DFT results

We ran rev-vdW-DF2 on atomic I adsorbed on Si-terminated CoSi2(111) precovered with 4.0 (Cp) per nm² (1.49 nm² cell) (remark: the layer rearranges into a higher form than its reference, and a lower one may exist; the layer has a lower arrangement that the search missed) and found that its shortest bond from adsorbate I to surface Co is 2.67 Å and its shortest bond from adsorbate I to surface Si is 2.75 Å.